DFT results

Calculations on NaAgSe (space group P4/nmm) with r2SCAN meta-GGA yield a density of 4.98 g/cm³, an energy above competing phases of 86 meV/atom and a cohesive energy of 2.83 eV/atom.

With r2SCAN+rVV10, we obtain for Mg4CdS5 (space group I4/m) a density of 3.40 g/cm³, an energy above competing phases of 23 meV/atom and a cohesive energy of 3.89 eV/atom.